We ran harmonic transition-state theory on r2SCAN+rVV10//rev-vdW-DF2 on the reaction Ru(C2H5)Cp(CO)2* → Ru(C2H4)Cp(CO)2* + H* on Ru(0001) precovered with 5.0 C2H5 per nm² (1.59 nm² cell) (remark: the same calculation in rev-vdW-DF2 missed its lab check on clean surfaces' barriers; the layer rearranges into a higher form than its reference, and a lower one may exist; the search may have missed a lower arrangement of the layer; may be too fast, as any rise to the separated fragments isn't counted) and found that its log10 of the forward rate coefficient in s⁻¹ at 200 °C is 3.0, its log10 of the forward rate coefficient in s⁻¹ at 300 °C is 4.8, its log10 of the forward rate coefficient in s⁻¹ at 400 °C is 6.1 and its log10 γ (reaction probability per gas-phase collision with the surface, no blocking by the layer, 300 °C) is -2.5.

When N$_{2}$H$_{4}$* → NH$_{2}$NH* + H* on Mo(110) precovered with 12.5 NH/nm² (in-plane cell area 1.12 nm²) is calculated with harmonic transition-state theory on RPBE//rev-vdW-DF2 (remark: the barrier may be too high, as the path starts above the reactants' lowest state; the reactant is unbound in this method, so this means little), the log10 of the forward rate coefficient in s⁻¹ at 200 °C is 0.0, the log10 of the forward rate coefficient in s⁻¹ at 300 °C is 2.0 and the log10 of the forward rate coefficient in s⁻¹ at 400 °C is 3.5.